Calculated properties

According to r2SCAN meta-GGA, Br at a vacancy trap on the Os sublattice of cubic OsAl in Pm-3m, #221 (Br coordinated by 8 Al and 6 Os, vacancy formation energy included, Br from HBr releasing H2, removed Os referenced to elemental Os) (remark: not checked against measurements) has a solution energy (without zero-point energy) of 4.27 eV and a solution energy (with zero-point energy) of 4.26 eV. According to r2SCAN meta-GGA, the Mn-Ru pair (Mn on Cu's site and Ru on Cu's site) in Cu in Fm-3m (108-site supercell, 4.39 Å apart, on lattice sites 4.37 Å apart, sharing 2 host neighbours, parallel moments) (remark: this method missed its lab check on indium's pairs in Cu and Ag) has a binding energy (positive if they attract) of 0.041 eV. According to PBEsol on r²SCAN geometries, vacancy-mediated Ti diffusion in cubic NbC (niobium carbide) in Fm-3m, #225 (on the Nb sublattice, in a pair with one Nb vacancy) (remark: not checked against measurements; the ideal crystal is unstable in this method; activation energies built on it missed their lab check) has a migration barrier (in all three dimensions) of 5.26 eV and a top of the highest hop in which the guest moves (above the lowest guest-vacancy pair) of 4.58 eV. According to TASK on r²SCAN+rVV10 geometries, a shorted capacitor of polar (Pca21) ZrO2 (001) between Mo(110) electrodes (8 cation planes thick, bcc Mo strained to fit the film, abrupt single-domain model, polarization counted from cubic fluorite, with 1/2 H added for each outermost cation at its top interface) (remark: not checked against measurements) has a difference between the polarities in the two interfaces' mean electron barrier (polarized up minus down) of -0.11 eV. According to TASK on r²SCAN+rVV10 geometries, a wurtzite AlN(0001) capacitor with short-circuited Pt(111) electrodes (8 cation planes thick, fcc Pt strained to fit the film, abrupt single-domain model, with 1/3 N removed and 1/3 O added for each outermost cation at its top interface, at the top electrode) (remark: the same calculation in r2SCAN+rVV10 missed its lab check; an electrode reconstructed; includes any change in the interface's bonding) has a change in the electron barrier on polarization switching (pointing away from the electrode minus toward it) of 0.80 eV. According to ωB97M-V//ωB97X-D3(BJ), the gas-phase dissociation MnCp(CO)(NH3)⁻ (in loosely held pieces) → Mn(CO)(NH3) + Cp⁻ (remark: not checked against measurements; spin-contaminated) has a dissociation energy at 0 K of 1.70 eV. According to GGA-PBEsol, the band of the antisymmetric Si-Cl stretch of Cl bonded to Hf and Si (one mode per cell) at the reacting site after the step O-H* + Si(nPr)Cl3 → O-Si(nPr)Cl2* + HCl on hydroxylated m-HfO2(-111) surface (OH coverage: 2.3 nm⁻² terminal, 2.3 nm⁻² bridging) (cell area 1.3 nm²) (remark: not checked against measurements; the product may have lower forms; rough, from few k-points) has an infrared intensity (per cell, summed over both in-plane directions) of 29 km/mol. At the PBE0-D3(BJ)/SMD//B3LYP-D4 with no outer waters level, the aqueous conversion of [Hf(C4H4O4)(OH)2(H2O)2] (octahedral, singlet, ligand bound by 2 carboxyl O) to [Hf(C4H4O4)(OH)2(H2O)3] (pentagonal bipyramidal, singlet, ligand bound by 2 carboxyl O) (balanced by liquid water; ligand, in any protonation state: succinate) (remark: not checked against measurements) shows a standard Gibbs energy change at 25 °C of 27.0 kJ/mol. According to rev-vdW-DF2, solid Ti(C5H4tBu)(C5H7N2)Cl2 (C5H7N2 has SMILES Cc1cc(C)[n-]n1) (crystal of discrete molecules packed in P-1, 2 f.u. in the primitive cell) (remark: this method missed its lab check on differences between like compounds) has a change in zero-point energy on sublimation of -4.4 kJ/mol. At the HSE06-D3(BJ)//r²SCAN+rVV10 level, the reaction Ga* + F* + SiBr4(g) → GaBr* + SiFBr3(g) at a top Ga atom (originally bonded to 5 F) on GaF3(01-12) at its fivefold site (2.01 nm² cell) (remark: not checked against measurements; a state may be metastable) shows a reaction energy of the ligand's uptake of -0.72 eV. According to r²SCAN+rVV10//rev-vdW-DF2, cleavage of hydrogen from surface-bound SiHBr, with SiBr and H both staying adsorbed, on Mo5Si3(110) terminated by silicon (remark: the same calculation in rev-vdW-DF2 missed its lab check) has an activation barrier from the adsorbed reactant of 0.45 eV. According to r²SCAN+rVV10, a single Cr adatom on free-standing pristine monolayer 1H-MoS2 under 2% biaxial tensile strain (remark: not checked against measurements; assumes that the spin changes freely) has a barrier to pass through the sheet from where it lands of 2.30 eV.